At the DFT-PBEsol level, Zr2Ti3VN8 in Cm, #8 (remark: doubtful: the cell and its end members may not have kept one structure) shows an energy of mixing from ZrTi2N4 and ZrV2N4 in the Cmcm structure of -13.34 meV/atom. According to DFT-r2SCAN, Zr2TiV3N8 in Cm (remark: doubtful: the cell and its end members may not have kept one structure) has an energy of mixing from ZrTi2N4 and ZrV2N4 in the Cmcm structure of -3.970 meV/atom. At the SOGGA level, ZrTiVN4 in Cmc2_1, #36 (remark: doubtful: it includes the strain energy of another functional's geometry) shows an energy of mixing from ZrTi2N4 and ZrV2N4 in the Cmcm structure of -9.517 meV/atom.